DFT results

Within HSEsol, a (10-10) slab of MgScS2 [#166] (10.4 Å slab) is found to have a workfunction of 4.0 eV.
Within LDA, the (001) surface of Rh4Co [C2/m] (11.2 Å film) is found to have a workfunction of 5.0 eV.
A (100) film of HfCuSi2 (about 7 Å thick, with Ag for the outermost Cu) was studied in LDA, where its workfunction equals 4.5 eV.
Y substituting for Hf (site 2 of 3) in a sheet of Hf3TiS4Se4 (substituted fraction x = 1/9) was studied in HSE06 (remark: doubtful), where its workfunction equals 6.6 eV.
Within HSE06, a (0001) slab of Ti6Al2O [#164] (9.3 Å slab) is found to have a workfunction of 4.5 eV.
Within r2SCAN, a (11-20) slab of Zr2Nb2C3 [#166] (6.4 Å slab) is found to have a workfunction of 3.2 eV.
Within TM, the (0001) surface of Mg2ScPd2 [P-3m1] (11.0 Å film) is found to have a workfunction of 3.5 eV.
Within r2SCAN, a film, in (110) orientation, of VIr8 (approx. thickness: 11 Å, orientation: {100} (parent cubic basis), substitution: Co for outermost Ir) (remark: doubtful) is found to have a workfunction of 4.1 eV.
Within HSE06, Ta substituting for Hf (site 2 of 2) in a sheet of Hf3Ti2Se10 (substituted fraction x = 1/6) is found to have a workfunction of 5.0 eV.
Within PBEsol, the (10-10) surface of Ba2Rh [P-3m1] (15.4 Å film) is found to have a workfunction of 2.0 eV.
A sheet of ZrVSe4 [P2/m] (1 layer) was studied in rVV10+SOC, where its workfunction equals 5.6 eV.
Within PBEsol, a (100) slab of LaZn3Si [#107] (4.2 Å slab) is found to have a workfunction of 3.8 eV.
A (010) slab of In2Te [#63] (19.4 Å slab) was studied in PBEsol, where its workfunction equals 4.4 eV.
Within HSE06, a (100) slab of Pd8Cu2In [#12] (6.6 Å slab) is found to have a workfunction of 4.7 eV.
A (11-20) slab of FeIr2Pd [#160] (4.0 Å slab) was studied in HISS (remark: doubtful), where its workfunction equals 4.3 eV.
Within r2SCAN, a (110) slab of Pd3CuGa2 [#123] (8.8 Å slab) is found to have a workfunction of 4.8 eV.
Within HSE06, a (110) slab of MgRh2Si [#225] (8.4 Å slab) is found to have a workfunction of 4.3 eV.
Within r2SCAN, a (110) slab of LaYNi2Ge4 [#38] (5.9 Å slab) is found to have a workfunction of 3.9 eV.
A (11-20) slab of Au2Zn3 [#164] (8.6 Å slab) was studied in r2SCAN, where its workfunction equals 4.6 eV.
A film, in (110) orientation, of RhCu4Al5 (approx. thickness: 9 Å, orientation: {310} (parent cubic basis), substitution: Co for outermost Cu) was studied in AM05, where its workfunction equals 3.9 eV.
Within HSE06, a (11-20) slab of LaRhCuZn [#160] (4.3 Å slab) is found to have a workfunction of 3.7 eV.
Within r2SCAN, the (100) surface of Sc2Ti2Ge2N [I4/mmm] (8.0 Å film) is found to have a workfunction of 3.5 eV.
A (10-10) slab of Mg3La3PdIn2 [#189] (19.8 Å slab) was studied in r2SCAN+SOC, where its workfunction equals 3.0 eV.
Within r2SCAN, a (100) slab of In3SbTe2 [#71] (8.6 Å slab) is found to have a workfunction of 4.5 eV.
Within r2SCAN+SOC, a (100) slab of Zr2ZnIn [#139] (6.5 Å slab) is found to have a workfunction of 3.8 eV.
Within BEEF-vdW, the (11-20) surface of SrCaSi4 [P-3m1] (5.9 Å film) is found to have a workfunction of 3.9 eV.
Within r2SCAN+SOC, a (110) slab of SrMg2Y [#123] (5.6 Å slab) is found to have a workfunction of 3.2 eV.
Within r2SCAN, a (110) slab of Zr4NbZn5 [#123] (4.8 Å slab) is found to have a workfunction of 4.4 eV.
Within HSE06, a (11-20) slab of LaAuSi [#187] (10.8 Å slab) is found to have a workfunction of 3.7 eV.
A (110) slab of B2 ScPt [#221] (9.2 Å slab) was studied in PBEsol, where its workfunction equals 3.7 eV.
A (100) slab of BaIrPtGa2 [#129] (10.9 Å slab) was studied in LDA, where its workfunction equals 3.7 eV.
The (100) surface of Zr6MoRh [I4/mmm] (9.3 Å film) was studied in HSE06, where its workfunction equals 3.9 eV.